Simulation summary

* GaAl4Pt (P4/mmm): PET-OMat-S (machine-learned potential) formation energy from the elements -0.47 eV atom⁻¹
* α-ditantalum carbide (P-3m1): PBEsol ρ × λ parallel to the c axis 19.89 10⁻¹⁶ Ω m²
* MgHg2S3 (Cmc21): optB86b-vdW electron band mass 0.11 mₑ
* Sn2PbSrO6 (R3), -1.6% uniaxial strain along [0001]: r²SCAN cell volume per atom 15.0 Å³/atom
* K2SiH6 (potassium hexahydridosilicate) (Fm-3m): mBEEF calculated band-gap energy 2.82 eV
* Ga2InBSb4 (R3m): MGGAC electronic DOS in a window of about ±0.2 eV centered on the Fermi energy 0.036 states/eV per atom
* PtIrSm (Imma): SevenNet-l3i5 (machine-learned potential) cell volume per atom 19.1 Å³/atom
* HfMgBaSe4 (P4/nbm): r²SCAN cell volume per atom 32.5 Å³/atom
* Ag2ZnSiS2Te2 (Fmm2): PBEsol lowest ω_opt(Γ) (< 0 if imaginary) 28.68 cm-1
* ordered Ba0.5Sr0.5AgGe3 (Amm2): PET-OMAD-S (machine-learned potential) speed of sound (shear waves, polycrystal) 1.964 km s⁻¹, Θ_D (elastic) 234.0 K
* ordered Mg0.25Zn0.75S0.5Te0.5 (C2), +1.6% uniaxial strain along [100]: HSE06 cell volume per atom 25.1 Å³/atom
* MnAg2AuS4 (I-42m), +1% biaxial strain in the (001) plane: PBEsol lowest ω_opt(Γ) (< 0 if imaginary) -41.20 cm-1
* BaAg2HfSe3S (P1): rev-vdW-DF2 (remark: doubtful: the cells may differ in a second way, such as a distortion that only some of them made, so their differences needn't come from the stated change) BaAg2HfSe4–BaAg2HfS4 mixing energy (I222 endmembers as reference) 1.903 meV per atom
* Pb2Ti3O8 (C2/m), +1.5% biaxial strain in the (010) plane: HSE06 calculated band-gap energy 2.99 eV
* ordered Ga0.2Al0.8P0.2As0.8 (Imm2): HSE06 calculated band-gap energy 2.11 eV
* C49-titanium disilicide, +2% biaxial strain in the (100) plane, other dimensions held: SevenNet-0 (machine-learned potential) (remark: without LO-TO splitting) highest phonon wavenumber at q = 0 (without LO–TO splitting) 325 cm-1
* ScPO3 (R3m): PBEsol cell volume per atom 14.0 Å³/atom
* Ta2CrIr (P4/mmm): HSE06 formation energy from the elements -0.22 eV atom⁻¹
* antiperovskite tetramanganese nitride (Pm-3m), at 3 GPa: HSE03 calculated band-gap energy 0.00 eV
* ordered Ta0.6Nb0.4 (I4/mmm): PBEsol bulk modulus K 197 GPa
* ordered Si0.5Sn0.5 (P-6m2), -2% biaxial strain in the (0001) plane: PET-OMAD-S (machine-learned potential) total energy per atom referenced to zero strain 8.680 meV per atom, average in-plane normal stress (+ tensile, − compressive) -2.643 GPa
* Ti3C2N (P-3m1): PBEsol bulk modulus K 279 GPa
* AlPt4Ti (Cmmm), +1% biaxial strain in the (001) plane: WC electronic DOS in a window of about ±0.2 eV centered on the Fermi energy 0.433 states/eV per atom
* InCoSc2 (P4/mmm): PET-OMat-S (machine-learned potential) lowest ω_opt(Γ) (< 0 if imaginary) 104.8 cm-1
* SnPdBaSi2 (I4mm), +3% shear strain between [001] and [110]: MACE-MPA-0 (machine-learned potential) (remark: without LO-TO splitting) highest phonon wavenumber at q = 0 (without LO–TO splitting) 261 cm-1
* LaAg2Al2 (I4/mmm): LDA electronic DOS in a window of about ±0.2 eV centered on the Fermi energy 0.588 states/eV per atom
* ordered SiSe0.5S1.5 (C2): HSE06 (remark: doubtful: it includes the strain energy of another functional's geometry) SiS2–SiSe2 mixing energy (I-42d endmembers as reference) 5.309 meV per atom
* KHS (P21/m), -2.4% biaxial strain in the (001) plane: HSE06 calculated E_g^dir 4.504 eV
* ordered Ga0.25Sc0.25In0.5N (Cm): r²SCAN+rVV10 cell volume per atom 11.5 Å³/atom
* TiGa2In2N5 (R3m), on the lattice of In2Ga2AlN5: HSE06 total magnetic moment per atom 0.09 Bohr magnetons per atom
* ordered Hf0.5Zr0.5STe (Cm), +2% biaxial strain in the (100) plane, other dimensions held: rVV10 lowest ω_opt(Γ) (< 0 if imaginary) 56.06 cm-1
* Bi2Ca4SrO2 (Pmm2): r²SCAN electron band mass 0.20 mₑ